Sc2Se3(131) slab in C2/c, outermost layer Sc2Se3, subsurface Sc2Se3 by r2SCAN meta-GGA => half the trace of the surface stress tensor (tensile positive) 1.0 N/m
monoclinic AlNbO4 in C2/m, (001) surface, ending in O over AlO by r2SCAN meta-GGA => half the trace of the surface stress tensor (tensile positive) 3.0 N/m
MgGa2SiAs4 in I-42m, (001) surface, ending in half a plane of Ga over 2 As by r2SCAN meta-GGA => half the trace of the surface stress tensor (tensile positive) -0.1 N/m
α-Al(110) slab, outermost layer half a plane of Al, subsurface Al by r2SCAN meta-GGA => half the trace of the surface stress tensor (tensile positive) 1.0 N/m
Zr3CN2(0001) slab in P-3m1, outermost layer half a plane of Zr, subsurface N by r2SCAN meta-GGA => half the trace of the surface stress tensor (tensile positive) -0.3 N/m
Cu2HgSiS4(110) slab in Pmn2_1, outermost layer HgS, subsurface CuS by r2SCAN meta-GGA => half the trace of the surface stress tensor (tensile positive) -0.4 N/m
BaTa2O6(110) slab in Pbam, outermost layer half a plane of Ba, subsurface O by r2SCAN meta-GGA => half the trace of the surface stress tensor (tensile positive) 1.2 N/m
Ba2SiTe2Se2(001) slab in P2_1/m, outermost layer Ba, subsurface Te by r2SCAN+rVV10 => half the trace of the surface stress tensor (tensile positive) 0.3 N/m
ordered SrSe0.25S0.75(31-1) slab in C2/m, outermost layer Sr4SeS3, subsurface Sr4SeS3 by r2SCAN+rVV10 => half the trace of the surface stress tensor (tensile positive) 0.9 N/m
LiBa2OsO6 in Fm-3m, (100) surface, ending in half a plane of Ba over O by r2SCAN meta-GGA => half the trace of the surface stress tensor (tensile positive) 1.0 N/m
RhZn5 in Immm, (001) surface, ending in 2 Zn over RhZn by r2SCAN meta-GGA => half the trace of the surface stress tensor (tensile positive) 3.1 N/m
CaMg2Ni9 in R-3m, (0001) surface, ending in half a plane of Ni over Mg by r2SCAN meta-GGA => half the trace of the surface stress tensor (tensile positive) 1.2 N/m
Sr4Ca3Sn3N2(010) slab in Cmmm, outermost layer Sn, subsurface Sr by r2SCAN meta-GGA => half the trace of the surface stress tensor (tensile positive) -0.2 N/m
La2RuIr3P4 in P-4m2, (112) surface, ending in Ir over P by r2SCAN meta-GGA => half the trace of the surface stress tensor (tensile positive) 1.7 N/m
Mg2Cu in Fddd, (001) surface, ending in half a plane of Mg over Mg by r2SCAN meta-GGA => half the trace of the surface stress tensor (tensile positive) 0.8 N/m
Zr8C2N(001) slab in C2/m, outermost layer Zr4C, subsurface N by r2SCAN meta-GGA => half the trace of the surface stress tensor (tensile positive) 1.7 N/m